LaYAsSb (R3m), (11-20) surface, 8.6 Å film
functional: r2SCAN
electron affinity χ: 3.60 eV

SnPdSc (P-62c, #190), neutral Sc_Pd defect (10-fold site), cell size N_atoms = 36
functional: HSE06
DOS near E_F (about ±0.4 eV): 0.318 states/eV per atom

SnIn7Rh2Ca2 (P1, #1), near pair
functional: HSE12s
remark: doubtful: it includes the strain energy of another functional's geometry
E(pair) − E(isolated defects): 0.265 eV

Ni2CuAl4 (Amm2), (010) surface, 6.9 Å film
functional: HSE06
remark: doubtful: it includes the strain energy of another functional's geometry
surface energy: 1.95 J m⁻²

ordered NbW0.5Mo0.5C2 (P3m1, #156), (11-20)-oriented surface, t_film = 7.4 Å
functional: r2SCAN+SOC
DOS near E_F (about ±0.2 eV): 0.519 states/eV per atom

Sc2C (P-3m1, #164), (11-20)-oriented surface, t_film = 9.9 Å
functional: r2SCAN
WF: 3.03 eV

Zn4Pt2Ba (P4_2/mnm, #136)
functional: HSE06
DOS near E_F (about ±0.4 eV): 0.234 states/eV per atom

SrNiCu2Ga4 (R-3m)
functional: SG4
DOS near E_F (about ±0.4 eV): 0.368 states/eV per atom

Y2Mo2Ge2C (C2/m), (100) surface, 4.6 Å film
functional: HSE06
DOS near E_F (about ±0.2 eV): 0.339 states/eV per atom

ordered Sn0.125Ge0.75Si0.125 (R3, #146), neutral Ge_Sn defect, 32-atom supercell, referenced to the pure elements
functional: r2SCAN
E_form: -0.06 eV

CoIrSc2 (Fm-3m, #225), neutral V_Co defect, 32-atom supercell, referenced to the pure elements
functional: PBEsol
E_form: 0.77 eV

Pd2CaO4 (I4_1/a, #88)
functional: PBEsol
remark: doubtful: it relaxed to a cell whose proportions differ from the given one's by over 8%
DOS near E_F (about ±0.4 eV): 0.718 states/eV per atom

Hf2CrN3 (Immm), (010) surface, 8.9 Å film
functional: PBEsol
surface energy: 1.35 J m⁻²

ordered Cd0.75Zn0.25Se0.25Te0.75 (Pmm2, #25), Ga_Cd defect (next to 1 Se and 3 Te), 1 in every 12 substituted
functional: PBEsol
remark: doubtful
total spin moment per cell: 0.239 μB
largest atomic spin magnetic moment: 0.046 μB

HgNaF3 (R3c, #161), (11-20)-oriented surface, t_film = 5.9 Å
functional: HSE06
computed energy band gap: 4.15 eV

Au3Nb13 (Pmmm, #47), neutral Au_Nb defect (site 3 of 6), 32-atom supercell, Nb-rich conditions
functional: optPBE-vdW
remark: doubtful: it includes the strain energy of another functional's geometry
E_form: 0.57 eV